First-principles data

When In3SbTe2 (Immm) is calculated with r2SCAN+rVV10, with independent particles, the film extinction coefficient at 248 nm is 2.33 and the optical constant n of the film at a wavelength of 248 nm is 1.25.
When tetragonal nickel antimonate (NiSb2O6) (P4_2/mnm, no. 136) is calculated with r2SCAN with the gap of HSE06, with independent particles, the film extinction coefficient at 248 nm is 0.35 and the optical constant n of the film at a wavelength of 248 nm is 2.38.
We ran r2SCAN, with independent particles on cubic SnAg2Mg (Fm-3m, no. 225) and found that its film extinction coefficient at 248 nm is 2.06 and its optical constant n of the film at a wavelength of 248 nm is 0.48.
We ran r2SCAN with the gap of HSE06, with independent particles on rock-salt ScN (Fm-3m) and found that its film extinction coefficient at 248 nm is 1.05 and its optical constant n of the film at a wavelength of 248 nm is 2.64.
When KCu4As2 (R-3m) is calculated with r2SCAN+rVV10, with independent particles, the film extinction coefficient at 248 nm is 1.84 and the optical constant n of the film at a wavelength of 248 nm is 2.01.
When NaLi3Sr2Cd12 (P-6m2) is calculated with r2SCAN, with independent particles, the film extinction coefficient at 248 nm is 1.93 and the optical constant n of the film at a wavelength of 248 nm is 0.64.
When monoclinic barium superoxide (Ba(O2)2) (C2/c, no. 15) is calculated with r2SCAN, with independent particles, the film extinction coefficient at 248 nm is 0.31 and the optical constant n of the film at a wavelength of 248 nm is 1.94.
We ran r2SCAN with the gap of HSE06, with independent particles on tetragonal VZn2O4 (P4_122, no. 91) and found that its film extinction coefficient at 248 nm is 0.53 and its optical constant n of the film at a wavelength of 248 nm is 2.57.
When Dy4CoCu3 (Pmm2) is calculated with r2SCAN, with independent particles, the film extinction coefficient at 248 nm is 2.12 and the optical constant n of the film at a wavelength of 248 nm is 1.41.
We ran r2SCAN+U with the gap of HSE06, with independent particles on epsilon-ferric oxyhydroxide and found that its film extinction coefficient at 248 nm is 1.00 and its optical constant n of the film at a wavelength of 248 nm is 2.57.
We ran r2SCAN with the gap of HSE06, with independent particles on Sr2MnO4 (I4/mmm) and found that its film extinction coefficient at 248 nm is 1.12 and its optical constant n of the film at a wavelength of 248 nm is 2.25.
When trigonal Nb2Mn4O9 (P-3c1, no. 165) is calculated with r2SCAN with the gap of HSE06, with independent particles, the film extinction coefficient at 248 nm is 0.56 and the optical constant n of the film at a wavelength of 248 nm is 2.06.
We ran r2SCAN, with independent particles on CsCl-type PtSc and found that its film extinction coefficient at 248 nm is 3.20 and its optical constant n of the film at a wavelength of 248 nm is 3.07.
When SrNi4O8 (R-3m) is calculated with r2SCAN+U with the gap of HSE06, with independent particles, the film extinction coefficient at 248 nm is 1.62 and the optical constant n of the film at a wavelength of 248 nm is 2.00.
When RbGdW2O8 (C2/c) is calculated with r2SCAN+U with the gap of HSE06, with independent particles, the film extinction coefficient at 248 nm is 0.01 and the optical constant n of the film at a wavelength of 248 nm is 2.65.
We ran r2SCAN, with independent particles on orthorhombic TlCu2La2 (Cmmm, no. 65) and found that its film extinction coefficient at 248 nm is 2.13 and its optical constant n of the film at a wavelength of 248 nm is 1.35.
When rhombohedral Mn12Ge5 (R32, no. 155) is calculated with r2SCAN, with independent particles, the film extinction coefficient at 248 nm is 2.17 and the optical constant n of the film at a wavelength of 248 nm is 2.14.
We ran r2SCAN, with independent particles on LaCd2Al3 (P6/mmm) and found that its film extinction coefficient at 248 nm is 2.69 and its optical constant n of the film at a wavelength of 248 nm is 0.83.
When monoclinic Ti8Na3O16 (Pm, no. 6) is calculated with r2SCAN, with independent particles, the film extinction coefficient at 248 nm is 1.29 and the optical constant n of the film at a wavelength of 248 nm is 2.53.
When PrSbTe (P4/nmm) is calculated with r2SCAN+rVV10, with independent particles, the film extinction coefficient at 248 nm is 2.74 and the optical constant n of the film at a wavelength of 248 nm is 2.34.
When cubic CoCu2O4 (Fd-3m, no. 227) is calculated with r2SCAN+U, with independent particles, the film extinction coefficient at 248 nm is 0.98 and the optical constant n of the film at a wavelength of 248 nm is 1.46.
We ran r2SCAN with the gap of HSE06, with independent particles on hexagonal AgSrAs (P6_3/mmc, no. 194) and found that its film extinction coefficient at 248 nm is 1.93 and its optical constant n of the film at a wavelength of 248 nm is 1.92.
When Ga7BN8 (Cm) is calculated with r2SCAN with the gap of HSE06, with independent particles, the film extinction coefficient at 248 nm is 0.25 and the optical constant n of the film at a wavelength of 248 nm is 2.56.
When orthorhombic Ga9Mg2La3 (Immm, no. 71) is calculated with r2SCAN, with independent particles, the film extinction coefficient at 248 nm is 2.70 and the optical constant n of the film at a wavelength of 248 nm is 1.24.